Simulation summary

MS0 gives Cd₄Zn₄Se₇Te (Pmm2) (remark: doubtful: it includes the strain energy of another functional's geometry) a formation energy of -0.60 eV atom⁻¹.

LAK predicts that TiCuB (titanium copper boride) (R3m) (remark: doubtful: it includes the strain energy of another functional's geometry) has a formation energy of -0.43 eV atom⁻¹.

revTPSS predicts that NbMoTe₄ (niobium molybdenum telluride) (Amm2) (remark: doubtful: it includes the strain energy of another functional's geometry) has a formation energy of -0.38 eV atom⁻¹.

DFT (PBEsol) gives SnAu₂SbBi₂ (Cm) a formation energy of -0.05 eV atom⁻¹.